Calculated properties

| compound | space group | system | theory | effective mass of electrons [m_0] |
|---|---|---|---|---|
| rhombohedral AlInO3 | R3c | +2% biaxial strain in the (0001) plane | PBEsol | 0.27 |
| orthorhombic hafnium(IV) oxide | Pbcn | - | LDA | 0.96 |
| Si2N2O | Cmc21 | -3% biaxial strain in the (010) plane | PBE+D3(BJ) | 1.10 |
| tetragonal HfO6Pb2Sn | I4/m | - | mBJ | 0.37 |